Simulation summary

| Crystal | Space group | Case | Theory | Remark | Result | measured |
|---|---|---|---|---|---|---|
| Au₂GaSe₃ | Cc | - | MACE-MPA-0 (machine-learned potential) | - | E_form -0.21 eV per atom | - |
| orthorhombic WP | - | - | LAK | - | average DOS within approximately ±0.2 eV of the Fermi level 0.344 states/eV per atom | - |
| Cs2InH5 | P4/mmm | -1% uniaxial strain along [110] | TASK | - | direction-averaged hole mass m_h (harmonic mean) 1.077 m_0 | - |
| C3H20N4Te10 | Fmm2 | - | HSE06+D3 | - | calculated lowest direct band-gap energy E_dir 1.144 eV | - |
| TiAlMo₅ | Fmm2 | - | DFT-r2SCAN | - | average DOS within approximately ±0.2 eV of the Fermi level 0.671 states/eV per atom | - |
| Co₄CuSe₈ | F4̄3m | -1.2% uniaxial strain along [001] | PET-OMat-S (machine-learned potential) | - | volume per atom 18.9 Å3/atom | - |
| orthorhombic ZnGeN₂ | - | - | GLLB-SC | - | calculated lowest direct band-gap energy E_dir 3.057 eV | band gap = 3.3 eV (orthorhombic) |
| GeH₂ClI | Pna2₁ | - | rVV10 | - | volume per atom 23.1 Å3/atom | - |
| K₃RhClF₅ | Cm | - | vdW-DF-cx | doubtful | electron band mass 3.84 m_0 | - |
| Zr₄Ni₅Ag₃Sn₄ | P4̄3m | - | vdW-DF2 | - | average DOS within approximately ±0.4 eV of the Fermi level 0.450 states/eV per atom | - |
| Fe2Mn7 | P-62m | - | DFT-PBEsol | - | volume per atom 10.2 Å3/atom | - |
| Hf₃Si | I4̄ | - | DFT-r2SCAN | - | crystallographic density D_x 11.79 g/cm^3; mean nearest-neighbor separation 2.727 angstrom; a-axis length 10.86 angstrom; lattice parameter c 5.381 angstrom; average first-shell bond length around the Hf site 3.090 angstrom | - |